Calculated properties

## interstitial H at the coincidence interface of tetragonal MoSi2(110) with TiN(001), areal solute density 1/1.06 nm⁻², commensurate 6:12 surface cells, θ = 1.7°, ε(TiN) = 2.7%, -3.8%
r2SCAN results
remark: this method missed its lab check; an idealized interface, with no sites tried inside the TiN
Δ(2γ_int) per solute atom in the Rice-Wang model, solute on the TiN fracture surface (negative = embrittling): 0.03 eV
change in ideal work of separation per unit area on solute segregation, solute remaining on the TiN surface: 0.00 J/m^2

## the gas-phase dissociative electron attachment e⁻ + VO(OH) → VO + OH⁻
CCSD(T)//ωB97X-D3(BJ) results
remark: not checked against measurements; some of this molecule's thresholds have a large triples correction
thermodynamic threshold (T = 0 K): 2.78 eV

## La-doped polar orthorhombic Hf0.5Zr0.5O2 (Pca2₁) with La on 6.25% of cation sites and charge-compensating vacancies on 1.56% of O sites, (111) epitaxial film, biaxial strain of +2%, alloy modelled by one Hf15Zr15La2O63 SQS, spatially uniform switching by oxygen transit through the metal planes, via Pbcm
r²SCAN+rVV10 results
remark: not checked against measurements
barrier height for polarization switching: 145.6 meV per formula unit
energy of the switched state relative to the initial state, with the dopant sites unchanged: 0.1 meV per formula unit
Ps = ΔP/2 along the c axis: 68.9 μC/cm2
out-of-plane spontaneous polarization: 39.1 μC/cm2

## Al(CH3CH(CH2)CH3)2(acac) adsorbed on Al/Ni-terminated NiAl(110), acac: acetylacetonate
rev-vdW-DF2 results
remark: this method missed its lab check on binding energies
G_ads (harmonic), 10 Pa, 200 °C: 0.47 eV
G_ads (harmonic), 10 Pa, 300 °C: 0.82 eV
G_ads (harmonic), 10 Pa, 400 °C: 1.17 eV

## low-density amorphous InGaZnO4 (5.53 g/cm³), O atom (bonded to 1 In, 1 Ga and 1 Zn at 1.85 to 2.10 Å), quenched structure 3, no defects
r2SCAN results
remark: such values missed their lab check; a learned potential made the glass
¹⁷O quadrupole coupling C_Q (eQV_zz/h): 5.53 MHz
electric-field-gradient (EFG) asymmetry η: 0.31

## 4H-carborundum, Pt at the C position (Pt_C), 4H phase, carbon k position, q = +2, 1×10²⁶ defects/m³, no scattering by free electrons or holes
PBEsol (partly with r²SCAN force constants) + T-matrix and Boltzmann transport results
remark: the same calculation in r2SCAN missed its lab check on dopants that give free carriers; the defect's scattering is probably a little low; from a small supercell, whose images affect the defect strongly
300 K lattice thermal conductivity k⊥c: 114 W/m-K
lattice contribution to the thermal conductivity in the c direction at room temperature: 97.4 W/m-K

## HfSiO4 (I41/amd), B on Si's site, charge +1, spin 1, about C2v symmetry, nucleus: Hf with 8 O at 2.07 to 2.46 Å, 2.46 Å from the atom with the most spin
HSE06 results
remark: a lower, rearranged state exists; the isotropic part lacks core polarization
isotropic hyperfine coupling constant of ¹⁷⁷Hf: -8.69 MHz
axial part (A∥ − A_iso)/2 of the ¹⁷⁷Hf hyperfine tensor: -0.27 MHz

## diamond cubic elemental silicon, pair made of a substitutional Zn atom and a substitutional Zn atom (Zn_Si–Zn_Si), charge -1, spin 1/2, about C2h symmetry, nucleus: Si with 4 Si at 2.36 Å, 3.84 Å from the atom with the most spin, mean of 4 alike
HSE06 results
remark: probably depends on the cell's size; the isotropic part lacks core polarization
smallest-magnitude principal value of the ²⁹Si hyperfine tensor: -1.80 MHz
middle principal silicon-29 HFC value by magnitude: -1.93 MHz
²⁹Si HF tensor principal value Aii (largest in magnitude): -7.26 MHz

## single-silanol-terminated (101) surface of α-cristobalite SiO2 with a hydroxyl density of 4.9 nm⁻², etch step (*O)3Si(CH3) + HF(g) → (*O)2SiF(CH3) + *OH (HF breaking the Si-O back bond), cell area 1.63 nm²
r²SCAN+rVV10 results
length of the newly formed Si–F bond in the product: 1.61 Å
length of the newly formed O–H bond in the product: 0.96 Å

## monoclinic HfO2(010) sandwiched between TiN(001) electrodes, Y on Hf's site (2.8 Å into the monoclinic HfO2(010) from the electrode's outer plane; nearest its centre are Y at 0.0 Å, O at 2.1 Å and O at 2.2 Å) in a stack
PBEsol on r²SCAN geometries results
remark: atoms' shifts narrowly missed their lab check; one small model of the interface; the stack has a lower, rebuilt form
initial-state contribution to the defect-induced O 1s binding-energy shift of an atom 2.7 Å from the defect's center: 0.02 eV
initial-state contribution to the defect-induced N 1s binding-energy shift of an atom 2.9 Å from the defect's center: -0.01 eV
initial-state contribution to the defect-induced Hf 4f binding-energy shift of an atom 3.3 Å from the defect's center: -0.10 eV
initial-state contribution to the defect-induced Ti 2p binding-energy shift of an atom 3.3 Å from the defect's center: 0.08 eV
initial-state Hf 4f core-level shift (CLS) in binding energy due to the defect for a single atom at 3.4 Å from its centre (lower in value of 2 inequivalent sites there): -0.23 eV
initial-state ΔBE(Hf 4f) due to the defect (single atom, higher ΔBE of 2 site types 3.4 Å from defect center): -0.08 eV

## cubic nickel (Fm-3m), Cl trapped at a vacancy, ferromagnetic state, Cl–Ni coordination number 12
RPBE results
remark: rough, from a coarse k-mesh
V_rel: 6.5 Å³

## vacuum-separated Hf0.5Zr0.5O2 (112) slab containing 8 cation planes and constructed from the tetragonal structure (space group P42/nmc), indices based on a 3.6 × 3.6 × 5.2 Å unit cell, layered Hf/Zr ordering, 1 adsorbed HF per face, 37 Å² surface cell
PBEsol on r²SCAN+rVV10 geometries results
remark: not checked against measurements; it may have no barrier to the lower form; sensitive to the arrangement of H; only metastable
absolute vacuum-level difference between the two surfaces: 0.10 eV

## a-HfO2 (6.7 OH/nm²), reaction [C4H4N]* + Hf(NMe2)4 → NMe2* + [C4H4N]Hf(NMe2)3 (Hf(NMe2)4 = tetrakis(dimethylamido)hafnium) at a full inhibitor layer of pyrrole (bound by pyrrole + OH* → C4H4N* + H2O; 3.3 per nm²), surface cell area 1.19 nm²
rev-vdW-DF2//r²SCAN+rVV10 results
remark: not checked against measurements; in the adsorbed product the ligand only bridges to the surface; one patch of a glass that a learned potential made; other bonds change too
energy change of reaction from isolated reactants to adsorbed products: -0.28 eV

## the gas-phase ion-pair formation e⁻ + CuH(vtms) → Cu(vtms)⁺ (rearranged) + H⁻ + e⁻, vtms: vinyltrimethylsilane
ωB97M-V//ωB97X-D3(BJ) results
remark: not checked against measurements
thermodynamic threshold (T = 0 K): 8.13 eV

## gas-phase negative ion formation via e⁻ + ZrH3 → ZrH2⁻ + H
B2GP-PLYP-D3(BJ)//ωB97X-D3(BJ) results
remark: not checked against measurements; spin-contaminated
thermodynamic threshold (T = 0 K): 2.47 eV

## gas-phase dissociation In(NMe2)⁻ → In⁻ + NMe2
ωB97M-V//ωB97X-D3(BJ) results
remark: not checked against measurements; an atom's spin-orbit lowering may be too small; more diffuse functions might bind the anion more
D(0 K): 2.30 eV

## beta-trisilicon tetranitride (P6_3/m), Li at the Si position (Li_Si), N_defect = 1e20 cm^-3, charge state -3, free-carrier scattering omitted
r²SCAN + T-matrix and Boltzmann transport results
remark: this method missed its lab check on dopants that give free carriers; the defect's scattering is probably a little low; this method makes the pure crystal's conductivity far too high
mean phonon-defect scattering rate τ⁻¹ at 2 THz from the force-constant perturbation VK alone: 0.85 ns⁻¹
mean phonon-defect scattering rate τ⁻¹ at 3 THz from the force-constant perturbation VK alone: 13 ns⁻¹
mean phonon-defect scattering rate τ⁻¹ at 4 THz from the force-constant perturbation VK alone: 22 ns⁻¹
mean phonon-defect scattering rate τ⁻¹ at 6 THz from the force-constant perturbation VK alone: 230 ns⁻¹
mean phonon-defect scattering rate τ⁻¹ at 8 THz from the force-constant perturbation VK alone: 210 ns⁻¹
mean phonon-defect scattering rate τ⁻¹ at 12 THz from the force-constant perturbation VK alone: 170 ns⁻¹

## amorphous In-Ga-O with In:Ga = 1:1, In atom (bonded to 5 O; 3.47 Å from the defect) at an O vacancy (charge +2; the missing O was bonded to 1 In and 2 Ga; nearest metals Ga at 2.3 Å, Ga at 2.3 Å, Ga at 2.6 Å, Ga at 2.8 Å and In at 3.1 Å)
r2SCAN results
remark: not checked against measurements; a learned potential made the glass; without the cell's charged background, about 0.2 eV higher per unit of positive charge; with the core hole its sign may differ
initial-state contribution to the In 1s binding energy shift from the average over In atoms in the defect-free film: 0.40 eV
In 1s binding energy shift in the initial-state approximation, relative to the same atom without the defect: 0.03 eV

## zinc-blende GeSi (F-43m), Fe on Ge's site, ordered model, neutral, 1e20 defects/cm³, 300 K, relaxation-time approximation
r²SCAN + T-matrix and Boltzmann transport results
remark: this method missed its lab check; the real, disordered material conducts heat much less well
50% accumulation frequency of the lattice thermal conductivity: 1.9 THz
phonon mean free path (MFP) at which cumulative κ reaches 50% of the total: 760 nm

## removal of one chlorine atom from an isolated SiCl3(OSiH3) molecule to leave SiCl2(OSiH3)
ωB97M-V//ωB97X-D3(BJ) results
remark: not checked against measurements
BDE(0 K): 4.89 eV

## near-interface oxygen vacancy in a-Al2O3/a-InGa3Zn2O8, distance to interface 2 = 1.9 Å, in a-Al2O3, Al coordination number 2, EF − E_VBM(a-InGa3Zn2O8) = 0, μ from the O2 molecule
r2SCAN results
remark: one site in one model; not checked against measurements
defect formation energy in charge state +1: 3.62 eV

## the reaction H2* + O* → OH* + H* on Mo/N-terminated β-Mo2N(001)
rev-vdW-DF2 results
remark: this method missed its lab check
activation barrier from reactants adsorbed at infinite separation: 0.55 eV

## bare (111)-oriented copper surface, O atom (bonded to H and C) of intact adsorbed ethylene glycol, adsorption density 1.14 nm⁻²
r²SCAN+rVV10 results
length of the O–H bond: 0.97 Å
length of the O–C bond: 1.42 Å
vertical distance above the highest heavy atom of the adsorbate-free surface: 3.2 Å

## Lu-doped wurtzite Al0.67Sc0.33N with Lu on 16.7% of cation sites, zero stress, one Al24Sc16Lu8N48 special quasirandom structure (SQS), single-domain
LDA results
remark: the same calculation in r2SCAN+rVV10 missed its lab check
piezoelectric tensor component d33: 100.5 pm/V
piezoelectric tensor component d31: -34.4 pm/V
piezoelectric tensor component d15: -1.5 pm/V
film piezoelectric modulus d33,f under substrate clamping, along c: 28.05 pm/V